Calculated properties

formula; case; functional; remark; result
surface-chlorinated (-111)-oriented monoclinic HfO2 carrying 2.3 terminally bound and 6.9 bridge-bonded Cl per nm²; reaction Cl* + Hf(OtBu)4 → OtBu* + HfCl(OtBu)3 (Hf(OtBu)4 = tetrakis(tert-butoxo)hafnium), 1.31 nm² cell, gas at 10 Pa; transition-state theory on rev-vdW-DF2//r²SCAN+rVV10; "this method missed its lab check on sticking probabilities; a higher saddle may lie on the way; crowded by its periodic images; includes the strain of a crowded layer"; "log10 of the net rate per site in s⁻¹, ignoring competing reactions (150 °C) -24.0; log10 of the net rate per site in s⁻¹, ignoring competing reactions (250 °C) -20.7; log10 of the net rate per site in s⁻¹, ignoring competing reactions (350 °C) -18.4; log10 of the net rate per site in s⁻¹, ignoring competing reactions (450 °C) -16.8"
bare Cu(111); "reaction SiH3(NSi2H6) → SiH2(NSi2H6)* + H* at a full inhibitor layer of butanethiol (bound by BuSH → C4H9S* + ½ H2; 6.1 per nm²), less one molecule per cell,, 1.48 nm² cell, gas at 10 Pa"; transition-state theory on optB88-vdW//r²SCAN+rVV10; "not checked against measurements; assumes that the H is carried off; from a constrained structure, not a true saddle; the top may be a constrained point on the way into the layer; with estimated vibrations"; "log10 of the net rate per site in s⁻¹, ignoring competing reactions (150 °C) -8.5; log10 of the net rate per site in s⁻¹, ignoring competing reactions (250 °C) -7.3; log10 of the net rate per site in s⁻¹, ignoring competing reactions (350 °C) -6.4"
clean TiN(100) surface; "reaction C5H13O2Si* + H2O → C5H14O3Si + H* at a full inhibitor layer of trimethoxy(propyl)silane (bound by Si(nPr)(OMe)3 → SiC5H13O2* + CH3O*; 1.7 per nm²), 1.78 nm² cell, gas at 10 Pa"; transition-state theory on r²SCAN+rVV10; "this method missed its lab check on layers' densities and losses; its electronic state is in doubt; other bonds change too"; "log10 of the net rate per site in s⁻¹, ignoring competing reactions (150 °C) -10.6; log10 of the net rate per site in s⁻¹, ignoring competing reactions (250 °C) -8.4; log10 of the net rate per site in s⁻¹, ignoring competing reactions (350 °C) -6.9; log10 of the net rate per site in s⁻¹, ignoring competing reactions (450 °C) -5.8"
Si(100)-(2×1), with one H on each dimer atom; reaction Si-H* + MoO2(acac)2 → Si-(MoO2(acac)2·H)* (MoO2(acac)2 = bis(acetylacetonato)dioxomolybdenum), 2.36 nm² cell, gas at 10 Pa; transition-state theory on HSE06-D3(BJ)//r²SCAN+rVV10; "r2SCAN+rVV10 missed its lab check on sticking probabilities; a spin crossing wasn't calculated; the path was followed in a higher electronic state"; "log10 of the net rate per site in s⁻¹, ignoring competing reactions (150 °C) -3.9; log10 of the net rate per site in s⁻¹, ignoring competing reactions (250 °C) -3.5; log10 of the net rate per site in s⁻¹, ignoring competing reactions (350 °C) -3.3; log10 of the net rate per site in s⁻¹, ignoring competing reactions (450 °C) -3.1"
non-crystalline Si3N4 with areal densities of 4.3 F and 4.3 NH per square nanometre; "reaction RuCp2 → Ru(C5H5)* + C5H5* (opening one of the surface's Si-N bonds; RuCp2 = bis(cyclopentadienyl)ruthenium), 1.16 nm² cell, gas at 10 Pa"; transition-state theory on ωB97M-V//r²SCAN+rVV10; "r2SCAN+rVV10 missed its lab check on sticking probabilities; a higher saddle may lie on the way; crowded by its periodic images; its edge-sharing tetrahedra may be unusually reactive; one patch of a glass that a learned potential made; the product can fall back, so it assumes a further step that takes 1 s; the saddle covers only part of the step; the slab has a lower form; with estimated vibrations"; "log10 of the net rate per site in s⁻¹, ignoring competing reactions (150 °C) -37.9; log10 of the net rate per site in s⁻¹, ignoring competing reactions (250 °C) -33.1; log10 of the net rate per site in s⁻¹, ignoring competing reactions (350 °C) -29.8; log10 of the net rate per site in s⁻¹, ignoring competing reactions (450 °C) -27.4"
amorphous SiO2 with 4.1 OH per nm²; "reaction [C8H17O3P]H* + Hf(NMe2)4 → [C8H17O3P]Hf(NMe2)3* + HNMe2 (Hf(NMe2)4 = tetrakis(dimethylamido)hafnium) at a full inhibitor layer of octylphosphonic acid (bound by OctPO3H2 + OH* → PC8H18O3* + H2O; 4.1 per nm²), less one molecule per cell,, 1.45 nm² cell, gas at 10 Pa"; transition-state theory on rev-vdW-DF2//r²SCAN+rVV10; "not checked against measurements; a higher saddle may lie on the way; an unconfirmed saddle; one patch of a glass that a learned potential made; the reference layer relaxed to a lower form; the separated products may be too high; the slab has a lower form; with estimated vibrations"; "log10 of the net rate per site in s⁻¹, ignoring competing reactions (150 °C) -0.5; log10 of the net rate per site in s⁻¹, ignoring competing reactions (250 °C) -1.0; log10 of the net rate per site in s⁻¹, ignoring competing reactions (350 °C) -1.3"
amorphous Al2O3 with 7.2 OH/nm²; "reaction O-H* + MoCl5 → O-MoCl4* + HCl at a full inhibitor layer of octylphosphonic acid (bound by OctPO3H2 → OctPO3H2*; 4.5 per nm²), 1.11 nm² cell, gas at 10 Pa"; transition-state theory on optB88-vdW//r²SCAN+rVV10; "not checked against measurements; from a constrained structure, not a true saddle; one patch of a glass that a learned potential made; the final products' energy is unknown; the reference layer relaxed to a lower form; the slab has a lower form; with estimated vibrations"; "log10 of the net rate per site in s⁻¹, ignoring competing reactions (250 °C) -47.4; log10 of the net rate per site in s⁻¹, ignoring competing reactions (400 °C) -37.4; log10 of the net rate per site in s⁻¹, ignoring competing reactions (550 °C) -31.0"
Ru(0001) with 1 ML of H in fcc hollow sites; reaction MoOCl4 → MoCl4* + O*, 1.01 nm² cell, gas at 10 Pa; transition-state theory on optB88-vdW//r²SCAN+rVV10; "r2SCAN+rVV10 missed its lab check on sticking probabilities; another reaction may be faster; crowded by its periodic images; the adsorbed molecule is an ion; the product can fall back, so it assumes a further step that takes 1 s; with estimated vibrations"; "log10 of the net rate per site in s⁻¹, ignoring competing reactions (150 °C) -15.0; log10 of the net rate per site in s⁻¹, ignoring competing reactions (250 °C) -14.4; log10 of the net rate per site in s⁻¹, ignoring competing reactions (350 °C) -14.0; log10 of the net rate per site in s⁻¹, ignoring competing reactions (450 °C) -13.7"
bare W(110) slab; "reaction Zr(NMe2)4 → C8H23N4Zr* + H* (by C-H scission; Zr(NMe2)4 = tetrakis(dimethylamido)zirconium) at a full inhibitor layer of butanethiol (bound by BuSH → C4H9S* + ½ H2; 6.1 per nm²), 1.48 nm² cell, gas at 10 Pa"; transition-state theory on rev-vdW-DF2//r²SCAN+rVV10; "not checked against measurements; from a constrained structure, not a true saddle; the final products' energy is unknown; with estimated vibrations"; "log10 of the net rate per site in s⁻¹, ignoring competing reactions (150 °C) -88.2; log10 of the net rate per site in s⁻¹, ignoring competing reactions (250 °C) -72.7; log10 of the net rate per site in s⁻¹, ignoring competing reactions (350 °C) -62.1"
amorphous WO3 with 4.1 OH per nm² (a model of tungsten's native oxide), carrying the product of O-H* + Ru(acac)2(CO)2 → O-Ru(acac)(CO)2* + Hacac; reaction Ru(acac)(CO)2* + H2 → RuH(CO)2* + Hacac, 1.46 nm² cell, gas at 10 Pa; transition-state theory on optB88-vdW//r²SCAN+rVV10; "not checked against measurements; a lower path may exist; one patch of a glass that a learned potential made; the precursor's own reaction is doubtful"; "log10 of the net rate per site in s⁻¹, ignoring competing reactions (150 °C) -15.6; log10 of the net rate per site in s⁻¹, ignoring competing reactions (250 °C) -12.2; log10 of the net rate per site in s⁻¹, ignoring competing reactions (350 °C) -9.9; log10 of the net rate per site in s⁻¹, ignoring competing reactions (450 °C) -8.2"
amorphous MoO3 with 4.1 OH/nm² (model of the native oxide on Mo); "reaction O-H* + Ru(tmm)(CO)3 → O-Ru(CO)3(tmm·H)* (Ru(tmm)(CO)3 = tricarbonyl(trimethylenemethane)ruthenium) at a full inhibitor layer of ethanol (bound by EtOH + OH* → C2H5O* + H2O; 3.4 per nm²), less one molecule per cell,, 1.46 nm² cell, gas at 10 Pa"; transition-state theory on r²SCAN+rVV10; "not checked against measurements; a higher saddle may lie on the way; a structure isn't fully relaxed; from a constrained structure, not a true saddle; one patch of a glass that a learned potential made; the product can fall back, so it assumes a further step that takes 1 s; with estimated vibrations"; "log10 of the net rate per site in s⁻¹, ignoring competing reactions (150 °C) -0.7; log10 of the net rate per site in s⁻¹, ignoring competing reactions (250 °C) -2.8; log10 of the net rate per site in s⁻¹, ignoring competing reactions (350 °C) -4.5"